crystal & symmetry & case & method & remark & result & experiment \\
\hline
Co4HfZrSi4 & Cmmm & -3% uniaxial strain along [010] & GGA-PBE & - & average DOS within approximately ±0.2 eV of the Fermi level 0.616 states/eV per atom; E(ε) − E(0) 9.936 meV atom⁻¹; stress along the uniaxial loading direction (positive for tension) -7.366 GPa & - \\
MgZn$_{3}$Te$_{4}$ & Cm, #8 & - & SCAN & doubtful: it includes the strain energy of another functional's geometry & enthalpy of formation -0.58 eV per atom & - \\
InScN2 & P-4m2 & -1% biaxial strain in the (001) plane & SevenNet-l3i5+D3(BJ) (machine-learned potential) & - & average volume per atom 14.8 A^3/atom & - \\
IrAgGa$_{6}$ & P$\bar{6}$m2, #187 & P = 4 GPa & GGA-PBEsol & - & average volume per atom 16.5 A^3/atom & - \\
Co$_{8}$Si$_{3}$Ge & Pm, #6 & alternating spin-up and spin-down (010) planes & GGA-PBEsol & - & ρ 8.323 g/cm³; mean nearest-neighbour (NN) spacing 2.294 Å & - \\
Ga$_{3}$AlN$_{4}$ & P3m1, #156 & - & PET-OMat-S (machine-learned potential) & - & average volume per atom 11.5 A^3/atom & - \\
BiGaSeTe$_{2}$ & R3m, #160 & - & optB88-vdW & - & enthalpy of formation -0.24 eV per atom & - \\
PbSnCTe & R3m & - & LDA & - & lowest ω$_{opt}$(Γ) (< 0 if imaginary) 30.34 cm^-1 & - \\
InGaPSb & P3m1, #156 & +1.6% (0001) biaxial strain & GGA-PBE & - & lattice parameter a 4.342 Å; lattice parameter c 7.116 Å; ρ 4.821 g/cm³; mean nearest-neighbour (NN) spacing 2.611 Å; minimum first-shell distance around P 2.579 Å; longest P bond length in the first coordination shell 2.587 Å & - \\
cubic perovskite SRO & - & - & GGA-PBE & not the ground state & net magnetic moment μ 0.41 μ_B/atom & SrRuO3 (Pnma): saturation moment per atom = 0.32 μB \\
BiPTa$_{2}$O$_{4}$S$_{4}$ & - & 2D form & LAK & - & reciprocal of the direction-averaged inverse hole effective mass 3.256 m_0 & - \\
Mo$_{3}$NbS$_{4}$Se$_{4}$ & P3m1, #156 & - & GGA-PBEsol & doubtful & average DOS within approximately ±0.4 eV of the Fermi level 0.210 states/eV per atom & - \\
CdTaVO6 & Cm & - & GGA-PBEsol & - & average volume per atom 12.5 A^3/atom & - \\
PbS & Cmcm & - & LDA & - & conduction-band effective mass 0.19 m_0 & PbS (Fm-3m): electron mass = 0.1 m_e \\
Ga$_{4}$Se$_{3}$S & - & 2D form & WC & doubtful & conduction band minimum below the vacuum level 3.87 eV & - \\
ScMn5Sn2C2 & I4/mmm & - & MACE-MPA-0 (machine-learned potential) & - & bulk elastic modulus 96 GPa & - \\